cryolite-type sodium hexafluoroferrate, neutral F vacancy defect (Vac_F) (site 1 of 3), 40-atom cell, from the pure elements by HSE06 hybrid DFT (remark: doubtful: it includes the strain energy of another functional's geometry) → formation energy 4.83 eV
LiScPdSn (F-43m, #216), neutral Sc vacancy defect (Vac_Sc), 32-atom cell, from the pure elements by DFT (PBEsol) → formation energy 1.45 eV
ordered In0.4Ga0.6P0.6As0.4 (R3m, #160), neutral Ga vacancy defect (Vac_Ga) (site 1 of 3), 40-atom cell, from the pure elements by PET-OMat-S (machine-learned potential) → formation energy 2.67 eV
Nb3WSe8, neutral W-on-Nb antisite (site 3 of 3) in a sheet, 36-atom cell, from the pure elements by TM (remark: doubtful: it includes the strain energy of another functional's geometry) → formation energy 1.13 eV
Mg3La4Co2 (P2/m, #10), neutral Mg vacancy defect (Vac_Mg) (10-fold site), 36-atom cell, from the pure elements by DFT (PBEsol) → formation energy 1.20 eV
Sc8GeAs5 (I-4, #82), neutral Sc vacancy defect (Vac_Sc) (site 2 of 2), 28-atom cell, from the pure elements by PET-OMat-S (machine-learned potential) → formation energy 1.41 eV
InGa6As3Sb4 (Imm2), neutral Sb vacancy (site 1 of 4), 28-atom cell, from the pure elements by HSE06 hybrid DFT (remark: doubtful: it includes the strain energy of another functional's geometry) → formation energy 2.42 eV
Zr5Ge3N (P6_3/mcm, #193), neutral N vacancy defect (Vac_N), 36-atom cell, from the pure elements by r2SCAN+SOC (remark: doubtful: it includes the strain energy of another functional's geometry) → formation energy 3.25 eV